Computed values

According to DFT (r2SCAN), delta-YH2 in Fm-3m has a product of λ and the phonons' mean square energy in r2SCAN of 1249 meV² and a logarithmic mean energy of the phonons that couple in r2SCAN of 29.6 meV.

According to DFT (r2SCAN), S1 Si1 Y2 in I41/amd has a product of λ and the phonons' mean square energy in r2SCAN of 104 meV² and a logarithmic mean energy of the phonons that couple of 25.2 meV.